Relaxed structures from a DFT study of the etch step (*Ge)2GeF2 + Br(g) → (*Ge)GeBrF2 + *Ge• (Br• breaking the Ge-Ge back bond; once the site has reacted with 1 F2) on Ge(100)-(2×1), with one F on each dimer atom

They can include metastable forms and reference structures, such as a clean host or a free molecule. Learned potentials proposed many of the starting structures, and made any amorphous part.

A slab (BrF10Ge56H16), relaxed in r2SCAN+rVV10 with the first 32 atoms held:
83
Lattice="11.3135 0 0 0 11.3135 0 0 0 27.5" pbc="T T F"
H 3.677 0.849 6.007
H 9.331 0.846 6
H 4.808 1.98 6.007
H 10.467 1.982 6
H 0.846 3.674 6
H 6.505 3.677 6.007
H 1.982 4.811 6
H 7.637 4.808 6.007
H 3.674 6.503 6
H 9.334 6.505 6.007
H 4.811 7.639 6
H 10.465 7.637 6.007
H 0.849 9.334 6.007
H 6.503 9.331 6
H 1.98 10.465 6.007
H 7.639 10.467 6
Ge 2.828 0 6.937
Ge 8.485 0 6.937
Ge 0 2.828 6.937
Ge 5.657 2.828 6.937
Ge 2.828 5.657 6.937
Ge 8.485 5.657 6.937
Ge 0 8.485 6.937
Ge 5.657 8.485 6.937
Ge 1.414 1.414 8.352
Ge 7.071 1.414 8.352
Ge 4.243 4.243 8.352
Ge 9.899 4.243 8.352
Ge 1.414 7.071 8.352
Ge 7.071 7.071 8.352
Ge 4.243 9.899 8.352
Ge 9.899 9.899 8.352
Ge 5.663 0.007 9.772
Ge 11.296 0.011 9.764
Ge 2.826 2.846 9.761
Ge 8.505 2.8 9.757
Ge 0.017 5.639 9.755
Ge 5.627 5.68 9.765
Ge 2.841 8.463 9.761
Ge 8.476 8.488 9.756
Ge 7.096 4.264 11.086
Ge 9.912 7.07 11.115
Ge 1.412 9.892 11.106
Ge 9.897 1.406 11.238
Ge 4.261 1.465 11.16
Ge 1.422 4.24 11.21
Ge 7.063 9.881 11.194
Ge 4.233 7.076 11.25
Ge 2.826 0.005 12.478
Ge 8.464 5.663 12.503
Ge 11.312 8.479 12.515
Ge 5.727 2.902 12.555
Ge 0.018 2.839 12.661
Ge 2.789 5.659 12.701
Ge 5.688 8.461 12.685
Ge 8.469 11.265 12.653
Ge 1.413 1.323 13.993
Ge 7.004 1.393 13.993
Ge 9.894 4.333 13.975
Ge 7.028 6.906 14.029
Ge 9.901 9.811 14.024
Ge 4.18 9.916 13.974
Ge 4.238 4.189 14.062
Ge 1.348 7.121 14.076
Ge 5.125 0.455 15.233
Ge 3.317 2.196 15.246
Ge 8.591 2.728 15.246
Ge 10.753 6.195 15.302
Ge 8.903 7.907 15.256
Ge 2.298 9.037 15.257
Ge 0.48 10.763 15.271
F 4.638 7.359 15.513
F 9.805 1.554 15.72
Ge 4.77 5.664 15.972
F 7.956 3.307 16.736
F 5.585 0.056 16.854
F 2.914 2.428 16.915
F 6.234 5.597 16.868
F 11.119 5.695 16.922
F 8.532 8.424 16.866
F 2.665 8.776 16.929
F 0.197 11.102 16.94
Br 3.016 5.503 17.403
